Computed values

With r²SCAN, we obtain for A15 IrNb₃ an incompressibility of 234 GPa.
Calculations on triclinic PdPb₁₅K₈Cs₈Cl₄₈ (P1, #1) with r2SCAN+rVV10 yield a density of 4.02 g/cm^3, an energy relative to the most stable decomposition products of 39 meV atom⁻¹ and an E_coh of 3.36 eV atom⁻¹.
Calculations on CuCd2AlTe4 (I-42m) with r2SCAN+rVV10 yield an elongation of the equilibrium morphology of 1.05, a flatness of the Wulff polyhedron of 1, a Wulff area fraction of the main facet family of 51 %, a weighted surface energy γ̄ (Wulff shape) of 0.45 J/m^2, a formation energy of a 5 nm nanoparticle of -0.333 eV atom⁻¹ and a Wulff shape sphericity Ψ of 0.93.
With HSE, we obtain for monoclinic TiLa₁₅Ba₈O₃₂ (C2/m, #12) an average volume per atom of 20 Å³ per atom.
With r²SCAN, we obtain for the (26-1) surface of AgInMo2O8 (C2) a surface energy γ of 0.5 J/m^2.
With r²SCAN, we obtain for the (001) surface of LaRhGe (P4/nmm) a work function Φ of 2.2 eV.
Calculations on La6Mg22Al (Fm-3m) with r²SCAN yield a magnetic moment per atom of 0.0 Bohr magnetons per atom.
Calculations on tetragonal Mn₃ZnSr₈Ge₈O₄S₂₄ (I-4, #82) with r²SCAN yield a density of 3.46 g/cm^3, an energy relative to the most stable decomposition products of 0 meV atom⁻¹ and an E_coh of 4.36 eV atom⁻¹.
With r2SCAN+rVV10, we obtain for trigonal Zr₂O (P312, #149) an elongation of the equilibrium morphology of 1, a flatness of the Wulff polyhedron of 1.05, a Wulff area fraction of the main facet family of 37 %, a weighted surface energy γ̄ (Wulff shape) of 2.012 J/m^2, a formation energy of a 5 nm nanoparticle of -1.753 eV atom⁻¹ and a Wulff shape sphericity Ψ of 0.95.
Calculations on cubic ordered Ge₀.₂₅Si₀.₇₅Te (Pm-3m, #221) with r2SCAN+rVV10 yield a magnetic moment per atom of 0.0 Bohr magnetons per atom.
Calculations on CaFe2O4-type La₂BaO₄ with HSE yield an average volume per atom of 18 Å³ per atom.
Calculations on ScInS3 (P-1) with r2SCAN+rVV10 yield a G-modulus of 18 GPa and an elastic modulus of 46 GPa.
With r²SCAN, we obtain for the (100) surface of ScCu4Al (Cmmm) a surface energy γ of 1.6 J/m^2.
With r²SCAN, we obtain for the (10-11) facet of hexagonal Sc₅Ge₃N (P6₃/mcm, #193) a surface energy γ of 1.5 J/m^2.
Calculations on Ruddlesden–Popper Sn₂Sr₃O₇ (Cmc2₁, #36) with r²SCAN yield an incompressibility of 137 GPa.
With HSE, we obtain for monoclinic Mg₂Ge₂As₃P (C2, #5) a ΔH_f of -0.3 eV atom⁻¹.
With r²SCAN, we obtain for orthorhombic RhTiSi (Pnma, #62) a density of 6.91 g/cm^3, an energy relative to the most stable decomposition products of -87 meV atom⁻¹, an E_coh of 5.94 eV atom⁻¹ and a DOS at E_F of 0.85 per eV per atom.
With r²SCAN, we obtain for monoclinic Ga₃YN₄ (Cm, #8) a ΔH_f of -0.7 eV atom⁻¹.
Calculations on Ag at an interstitial site in A-type La₂O₃ with the study of a defect (r2SCAN, against HSE06's band edges) yield a ΔH_f of the defect at E_F = E_VBM + E_g/2 in its most favorable growth limit of 3.31 eV and an E_f(Ag_i) at E_F = E_VBM + E_g/2 with μ_Ag at its elemental value of 3.31 eV.
Calculations on orthorhombic Cu₃Li (Cmmm, #65) with r²SCAN yield a magnetic moment per atom of 0.0 Bohr magnetons per atom.
With r²SCAN, we obtain for rhombohedral AlPt₆La₂ (R-3m, #166) an incompressibility of 166 GPa.
Calculations on triclinic BeLiBO₃ (P-1, #2) with r2SCAN+rVV10 yield a density of 2.48 g/cm^3, an energy relative to the most stable decomposition products of 16 meV atom⁻¹ and an E_coh of 6.09 eV atom⁻¹.
Calculations on Bi16FeSn15O56 (P-1) with r²SCAN yield a density of 8.34 g/cm^3, an energy relative to the most stable decomposition products of 20 meV atom⁻¹ and an E_coh of 4.43 eV atom⁻¹.
Calculations on triclinic Pd₁₃B₂ (P-1, #2) with r²SCAN yield an elongation of the equilibrium morphology of 1.01, a flatness of the Wulff polyhedron of 1.03, a Wulff area fraction of the main facet family of 16 %, a weighted surface energy γ̄ (Wulff shape) of 1.59 J/m^2, a formation energy of a 5 nm nanoparticle of 0.009 eV atom⁻¹ and a Wulff shape sphericity Ψ of 0.94.
Calculations on the (118) facet of tetragonal Zn₃Mg₂SeS₄ (I-4m2, #119) with r2SCAN+rVV10 yield a surface energy γ of 0.7 J/m^2.
Calculations on tetragonal InCu₂BS₄ (I-4, #82) with HSE yield an average volume per atom of 18 Å³ per atom.
With r2SCAN+rVV10, we obtain for monoclinic Sn₂Li₂S₃ (C2/m, #12) a calculated energy gap of 0.4 eV.
With r²SCAN, we obtain for orthorhombic HgSc₄S₂ (Cmcm, #63) a G-modulus of 46 GPa and an elastic modulus of 119 GPa.
Calculations on orthorhombic InCa₃P₃ (Pnma, #62) with a fit to the RPA's screening (on r2SCAN's bands) yield a range-separation parameter of 1.22 Å⁻¹.
With r²SCAN, we obtain for C at an interstitial site in orthorhombic Lu₂CaO₄ (Pnma, #62) a C binding energy (one added atom) of -5.15 eV, a lattice volume expansion due to a single carbon interstitial of 17.6 Å3 and a change in total magnetic moment of the cell on adding one C atom of 2 Bohr magnetons.
With GGA-PBEsol, we obtain for orthorhombic Nb₂TiB₄ (Immm, #71) an incompressibility of 275 GPa.
With GGA-PBEsol, we obtain for a single rhodium impurity atom in monoclinic Ti₄C₃ (C2/m, #12) a solution energy of Rh of 1.45 eV, a Rh solution enthalpy at saturation of 2.61 eV and a V(cell with one Rh solute) − V(pristine cell) of -0.7 Å3.